[r2SCAN+rVV10] Pca21 Hf₀.₅Zr₀.₅O₂ with S replacing 1.56% of the anions, stress-free, Hf₁₆Zr₁₆O₆₃S SQS supercell, one configuration (remark: not checked against measurements): average high-frequency dielectric constant ε∞ = 5.00
[ωB97X-D3(BJ)] transition state of the gas-phase oxidative addition Ru(cod)(CO)2 + CH3OH → RuH(CH3O)(cod)(CO)2, singlet path; cod: 1,5-cyclooctadiene: O-H distance (breaking bond) = 1.41 Å, order of the breaking oxygen-hydrogen bond from Mayer analysis = 0.28, interatomic distance R(Ru-O) of the incipient bond = 2.12 Å, Ru–O Mayer bond order (forming bond) = 0.49, interatomic distance R(Ru-H) of the incipient bond = 1.65 Å, Ru–H Mayer bond order (forming bond) = 0.56
[HSE06 on r2SCAN geometries] a-InGaZnO₄ (cooling rate 3 K/ps), O atom (bonded to 2 In, 1 Ga and 1 Zn; 2.73 Å from the defect) at an O vacancy holding two H (charge +2; as one H on metal and a hydroxyl; the missing O was bonded to 2 In and 2 Zn; nearest metals In at 2.1 Å, In at 2.1 Å, Zn at 2.2 Å, Zn at 2.5 Å and Ga at 3.4 Å) (remark: such values missed their lab check; a learned potential made the glass): oxygen-17 quadrupolar coupling C_Q = -3.00 MHz
[r2SCAN on HSE06 geometries] ZnO, silver substitutional on zinc neighboring a sulfur substitutional on oxygen, spin-1/2 defect with charge 0 in a roughly C_3v configuration: net spin magnetization summed over all Ag sites = 0.32 electrons, net spin magnetization summed over all O sites = 0.34 electrons, net spin magnetization summed over all S sites = 0.30 electrons, net spin magnetization summed over all Zn sites = 0.04 electrons